Compound; Symmetry; Functional; Remark; Largest atomic moment [μB]; Magnetisation [T]; Size of the spin polarisation at Fermi level [%]; Lead of parallel spins over the best other order [meV per magnetic atom]
Nd13Co18H24; P4/mmm, #123; DFT-r2SCAN; "4f moments left out; the magnetic order is undecided"; 2.06; 0.52; 45; 0.0